Computed values

DFT-LDA run on Hf2BSe MAX phase finished: formation energy = -1.1 eV/atom
GGA-PBEsol run on Hf3Zr3TcSb2 in P-62m finished: formation energy = -0.5 eV/atom
r²SCAN run on ScHfSb in I4/mmm finished: formation energy = -0.7 eV/atom
r²SCAN run on LiNb(BO3)2 in R-3 finished: formation energy = -2.6 eV/atom
GGA-PBEsol run on LiInS2 (lithium thioindate) in Cmmm finished: formation energy = -0.9 eV/atom
HSE run on Ba2LaNbO6 in C2/m finished: formation energy = -3.1 eV/atom
r²SCAN run on HfAu4 in C2/c finished: formation energy = -0.4 eV/atom
GGA-PBE run on NaGa2 in P6/mmm finished: formation energy = -0.1 eV/atom
r²SCAN run on BaAu3Ga in P4/nmm finished: formation energy = -0.6 eV/atom
r²SCAN run on delafossite-type copper tantalum nitride finished: formation energy = -0.7 eV/atom
r²SCAN run on ZrAuTl in F-43m finished: formation energy = -0.4 eV/atom
r²SCAN run on Li2IrSn in F-43m finished: formation energy = -0.4 eV/atom